Computed values

K2O6BrCl (R3m) (+2.4% uniaxial strain along [1-100]) was studied in PBEsol, where its directional harmonic mean hole mass ⟨1/m_h*⟩⁻¹ equals 2.217 m_0, its total energy per atom referenced to zero strain equals 0.891 meV atom⁻¹ and its uniaxial stress σ (positive in tension) equals 0.674 GPa.

Within PBE+D3(BJ), Ge3Si3N8 (C2, no. 5) (remark: doubtful) is found to have a directional harmonic mean hole mass ⟨1/m_h*⟩⁻¹ of 1.394 m_0.

In3Ga3S2Se4 (Cm) (-3% uniaxial strain along [100]) was studied in rev-vdW-DF2, where its directional harmonic mean hole mass ⟨1/m_h*⟩⁻¹ equals 0.121 m_0, its total energy per atom referenced to zero strain equals 2.384 meV atom⁻¹ and its uniaxial stress σ (positive in tension) equals -0.932 GPa.

Pb2SnTiO6 (P4mm, no. 99) was studied in PBE, where its directional harmonic mean hole mass ⟨1/m_h*⟩⁻¹ equals 0.639 m_0.

Sr2CrN3 (P-1, no. 2) (at 6 GPa) was studied in PBEsol (remark: doubtful), where its directional harmonic mean hole mass ⟨1/m_h*⟩⁻¹ equals 1.472 m_0.

Within PBE, Na2MnV3O8 (R3, no. 146) (remark: not the ground state; doubtful: the gap is so narrow that the bands may be inverted) is found to have a directional harmonic mean hole mass ⟨1/m_h*⟩⁻¹ of 2.862 m_0.

MgGeN2 (R-3m, no. 166) was studied in PBE+D2, where its directional harmonic mean hole mass ⟨1/m_h*⟩⁻¹ equals 0.702 m_0.

MoSSe (P-6m2) (+1% uniaxial strain along [11-20]) was studied in rev-vdW-DF2, where its directional harmonic mean hole mass ⟨1/m_h*⟩⁻¹ equals 0.839 m_0, its total energy per atom referenced to zero strain equals 0.987 meV atom⁻¹ and its uniaxial stress σ (positive in tension) equals 1.781 GPa.

Cu2InGaO4 (P-3m1, no. 164) was studied in PBEsol (remark: doubtful), where its directional harmonic mean hole mass ⟨1/m_h*⟩⁻¹ equals 2.850 m_0.

Within LDA, a nanosheet of MoO3 is found to have a directional harmonic mean hole mass ⟨1/m_h*⟩⁻¹ of 1.141 m_0.

Within PBEsol, Na4SnO3 (Cc) is found to have a directional harmonic mean hole mass ⟨1/m_h*⟩⁻¹ of 1.891 m_0.

Within PBE, KAu2Br3 (Cmcm, no. 63) is found to have a directional harmonic mean hole mass ⟨1/m_h*⟩⁻¹ of 0.895 m_0.

Within PBEsol, La2GaAlO6 (R-3, no. 148) (remark: doubtful) is found to have a directional harmonic mean hole mass ⟨1/m_h*⟩⁻¹ of 1.607 m_0.

Within PBEsol, a sheet of Sn3SO6 is found to have a directional harmonic mean hole mass ⟨1/m_h*⟩⁻¹ of 1.033 m_0.

Within PBEsol, monoclinic HfO2 (P21/c) (-2.25% biaxial strain in the (001) plane) (remark: doubtful) is found to have a directional harmonic mean hole mass ⟨1/m_h*⟩⁻¹ of 3.461 m_0.

AgCu3O2 (R-3m) was studied in PBE, where its directional harmonic mean hole mass ⟨1/m_h*⟩⁻¹ equals 0.607 m_0.